Computed values

Calculations on the gas-phase reaction e + CFI3 → CI3 + F⁺ + 2e with CCSD(T)//ωB97X-D3(BJ) yield a thermochemical threshold energy at 0 K of 21.48 eV. With B2GP-PLYP-D3(BJ)//ωB97X-D3(BJ), we obtain for electron-impact cracking of SnCl3Br gas to SnCl2Br⁺ + Cl + 2e⁻ (remark: not checked against measurements) a thermochemical threshold energy at 0 K of 11.98 eV. Calculations on the gas-phase ion-pair formation e⁻ + GeMe(CF3) → GeMe⁺ + CF3⁻ + e⁻ with PBE0-D3(BJ)//ωB97X-D3(BJ) (remark: not checked against measurements) yield a thermochemical threshold energy at 0 K of 8.17 eV. Calculations on dissociative electron attachment to gas-phase Ir(NH3) giving Ir⁻ + NH3 with CCSD(T)//ωB97X-D3(BJ) (remark: not checked against measurements) yield a thermochemical threshold energy at 0 K of -0.60 eV. With ωB97M-V//ωB97X-D3(BJ), we obtain for the gas-phase dissociative electron attachment e⁻ + RuH2Cl2 → RuHCl2⁻ + H (remark: not checked against measurements) a thermochemical threshold energy at 0 K of -0.33 eV. With r2SCAN-D4//ωB97X-D3(BJ), we obtain for the gas-phase DEA pathway from SeBr(NH2) to the fragment anion NH2⁻ and its neutral counterpart SeBr (remark: not checked against measurements) a thermochemical threshold energy at 0 K of 1.89 eV. With PBE0-D3(BJ)//ωB97X-D3(BJ), we obtain for ion-pair production in the gas phase (e + AuCl(CO) → CO⁺ + AuCl⁻ + e) (remark: not checked against measurements) a thermochemical threshold energy at 0 K of 14.32 eV. With PBE0-D3(BJ)//ωB97X-D3(BJ), we obtain for the gas-phase dissociative electron attachment e⁻ + TiCl2(OMe)2 → TiCl2(OMe) + OCH3⁻ (remark: not checked against measurements) a thermochemical threshold energy at 0 K of 2.45 eV. Calculations on the gas-phase dissociative electron attachment e⁻ + MoO2Cl(OMe) → MoO2(OMe) + Cl⁻ with PBE0-D3(BJ)//ωB97X-D3(BJ) (remark: not checked against measurements) yield a thermochemical threshold energy at 0 K of 0.77 eV. With r2SCAN-D4//ωB97X-D3(BJ), we obtain for the gas-phase ion-pair formation e⁻ + InMeF(dmp) → InMe(dmp)⁺ + F⁻ + e⁻ (dmp: 3-dimethylaminopropyl) (remark: not checked against measurements) a thermochemical threshold energy at 0 K of 7.09 eV. Calculations on the reaction CCl2BrI(g) + e⁻ → CCl2Br(g) + I⁻(g) with PBE0-D3(BJ)//ωB97X-D3(BJ) (remark: not checked against measurements) yield a thermochemical threshold energy at 0 K of -1.44 eV. Calculations on the F-loss channel forming YO⁻ in DEA to gaseous YOF with PBE0-D3(BJ)//ωB97X-D3(BJ) (remark: not checked against measurements) yield a thermochemical threshold energy at 0 K of 4.60 eV. Calculations on the gas-phase dissociative electron attachment e⁻ + Zr(NH2)2(NMe2)2 → Zr(NH2)2(NMe2)⁻ + NMe2 with ωB97M-V//ωB97X-D3(BJ) (remark: not checked against measurements) yield a thermochemical threshold energy at 0 K of 3.63 eV. With CCSD(T)//ωB97X-D3(BJ), we obtain for the electron-induced heterolytic cleavage YFCl2 → YFCl⁺ + Cl⁻ in the gas phase (remark: not checked against measurements) a thermochemical threshold energy at 0 K of 8.33 eV. Calculations on the electron-induced heterolytic cleavage SiCl2I2 → SiCl2I⁺ + I⁻ in the gas phase with PBE0-D3(BJ)//ωB97X-D3(BJ) (remark: not checked against measurements) yield a thermochemical threshold energy at 0 K of 7.67 eV. With B2GP-PLYP-D3(BJ)//ωB97X-D3(BJ), we obtain for the H2O⁺ + Mo(CO)4 + 2e⁻ fragmentation channel of gas-phase Mo(CO)4(OH2) under electron impact (remark: not checked against measurements) a thermochemical threshold energy at 0 K of 13.46 eV. Calculations on the gas-phase dissociative ionization e⁻ + SiH2Me2 → SiHMe2⁺ + H + 2 e⁻ with CCSD(T)//ωB97X-D3(BJ) (remark: not checked against measurements) yield a thermochemical threshold energy at 0 K of 10.73 eV. With B2GP-PLYP-D3(BJ)//ωB97X-D3(BJ), we obtain for the gas-phase dissociative electron attachment e⁻ + BBr3 → BBr2 + Br⁻ (remark: not checked against measurements) a thermochemical threshold energy at 0 K of 0.96 eV. With ωB97M-V//ωB97X-D3(BJ), we obtain for the gas-phase dissociative ionization e⁻ + CoCl2(NH2) → CoCl(NH2)⁺ + Cl + 2 e⁻ (remark: not checked against measurements; a ground state's spin is unsure) a thermochemical threshold energy at 0 K of 11.39 eV. Calculations on formation of a rearranged TiCl2(NSi2H6)⁺ ion via e⁻ + TiCl3(NSi2H6) → TiCl2(NSi2H6)⁺ + Cl + 2e⁻ in the gas phase with r2SCAN-D4//ωB97X-D3(BJ) (remark: not checked against measurements) yield a thermochemical threshold energy at 0 K of 11.39 eV. With PBE0-D3(BJ)//ωB97X-D3(BJ), we obtain for the O-loss channel forming IrOI⁻ in DEA to gaseous IrO2I (remark: not checked against measurements; a ground state's spin is unsure) a thermochemical threshold energy at 0 K of 2.40 eV. With PBE0-D3(BJ)//ωB97X-D3(BJ), we obtain for the gas-phase ion-pair formation e⁻ + Ni(vtms)(CO)2 → Ni(CO)2⁻ + SiMe3(vinyl)⁺ + e⁻ (vtms: vinyltrimethylsilane) (remark: not checked against measurements; the double hybrid and the other functionals disagree) a thermochemical threshold energy at 0 K of 9.80 eV. With ωB97M-V//ωB97X-D3(BJ), we obtain for the gas-phase dissociative electron attachment e⁻ + SnMe3(SiCl3) → SnMe2(SiCl3)⁻ + CH3 (remark: not checked against measurements) a thermochemical threshold energy at 0 K of 0.30 eV. Calculations on the gas-phase dissociative ionization e⁻ + nBu → CH3CH2CH2CH + H⁺ + 2 e⁻ (parent molecule: butyl radical) with r2SCAN-D4//ωB97X-D3(BJ) (remark: not checked against measurements; a ground state's spin is unsure) yield a thermochemical threshold energy at 0 K of 18.06 eV.